Cd₂AgRb₃F₉ (space group P3̄m1) | r²SCAN | Drude plasma frequency: 0.89 eV | rms electron group velocity at EF: 1.74 ×10⁵ m/s | ρλ: 112 ×10⁻¹⁶ Ω m² | lowest free-carrier plasma energy: 0.44 eV | maximum Drude plasma frequency: 1.05 eV | resistivity × MFP along the best axis: 82.3 ×10⁻¹⁶ Ω m²
Sn₃Y₅P (space group P6₃/mcm) | r²SCAN | single-crystal elastic constant C11: 156 GPa | single-crystal elastic constant C12: 38.9 GPa | single-crystal elastic constant C13: 34.9 GPa | single-crystal elastic constant C33: 96.4 GPa | single-crystal elastic constant C44: 38.5 GPa
NaBrO2 (space group P21/c) | r²SCAN | E_hull: 331 meV atom⁻¹ | cohesive energy: 2.61 eV atom⁻¹ | ρ: 3.31 g/cm³
ZnV2O6 (space group Amm2) | r²SCAN | a-axis hole mass mh,a: 1.4 m₀ | mh* along b: 2.8 m₀
Al₂PtTi₃N (space group Fd3̄m) | r²SCAN | ΔEf: -1.23 eV atom⁻¹
La₇C₂Bi₃ (space group Cmmm) | r2SCAN+rVV10 | real part of the dielectric function at 633 nm: 8.0 | Im(ε) at 633 nm: 12
zinc-blende InSb | r2SCAN+rVV10 | electron effective mass: 0.01 m₀; vs measured: electron mass = 0.014 m_e (approximate)
ZnTeO₄ (space group Pbcn) | r²SCAN | volume per atom: 11.2 A^3/atom
CrNiAsO₆ (space group P4₂nm) | r2SCAN+U | mean Bader atomic volume of nickel: 7.6 Å^3 | mean Bader atomic volume of chromium: 6.6 Å^3 | mean Bader atomic volume of arsenic: 5.9 Å^3 | mean Bader atomic volume of oxygen: 10.6 Å^3
Au₂CaS₂ (space group I4₁/amd) | r2SCAN shifted to the HSE06 gap | index of refraction at 589 nm for light polarized perpendicular to the c-axis: 3.12 | nc(589 nm): 2.94
BaSrFe4O8 (space group Imm2) | HSE06 | largest sphere-integrated Fe moment magnitude: 3.71 μ_B
AuSn4Sb (space group Cmcm) | r²SCAN | real part of the dielectric function at 633 nm: -30 | Im(ε) at 633 nm: 25
Cu₄TiMg (space group P4/mmm) | r²SCAN | size of the Ti NMR quadrupolar coupling CQ: 6.88 MHz | maximum titanium nuclear quadrupole resonance (NQR) frequency: 1.47 MHz
ThTl2Po3 (space group C2/m) | r2SCAN+rVV10 | E_hull: 0.0 meV atom⁻¹ | cohesive energy: 3.77 eV atom⁻¹ | ρ: 9.05 g/cm³ | DFT+SOC formation energy: -0.592 eV atom⁻¹
Au₂IrRhLa₄ (space group P2/m) | r²SCAN | ε2^inter(3 eV): 13 | ε2^inter(5 eV): 6.8
In₄ZnHf₅ (space group P4/mmm) | r²SCAN | product of resistivity and electron mean free path along the least favourable axis: 32.9 ×10⁻¹⁶ Ω m²
TcPbTl₂Cl₈ (space group P1̄) | r2SCAN+rVV10 shifted to the HSE06 gap | calculated absorption threshold measured from the band-gap energy: 0.02 eV | direct absorption edge (α = 10 μm⁻¹): 2.56 eV | direct absorption coefficient at 589 nm: 0.00 per μm | limiting efficiency of a 0.5-micrometre-thick solar cell based on the direct absorption spectrum: 15.7 %
TiSbSe₄ (space group C2/m), 121Sb nuclear gamma resonance (NGR) spectrum | r2SCAN+rVV10 | isomeric shift of Sb referred to InSb: -2.70 mm/s | electric quadrupole interaction parameter eQV_zz for antimony: -1.76 mm/s | EFG Vzz (Sb): 4.02 ×10²¹ V/m² | EFG asymmetry parameter η at the Sb site: 0.39
AlAg₂Sc₃ (space group P4/mmm) | r²SCAN | ΔEf: -0.34 eV atom⁻¹
Ca₄GeP₄ (space group P4₂/nmc) | r2SCAN with spin–orbit coupling | hole-band spin splitting: 0.00 meV | valence-band spin-splitting constant: 0.00 eV Å | conduction-electron spin splitting: 0.00 meV | spin-splitting parameter α of the conduction band: 0.00 eV Å
Ag6AuBi (space group P4/mmm) | r²SCAN | lightness in the CIE L*a*b* color space: 87 | CIE a*: 3 | CIE b*: 8 | CIELAB chroma: 9
C₁₀H₁₂O₄ (space group P1̄) | r2SCAN+rVV10 | volume per atom: 8.8 A^3/atom
Pu₂AgTlBr₈ (space group P2/m) | HSE06 | calculated Eg: 2.86 eV
La₂YCBi (space group P4/mmm) | r2SCAN+rVV10 | product of resistivity and electron mean free path along the least favourable axis: 16.1 ×10⁻¹⁶ Ω m²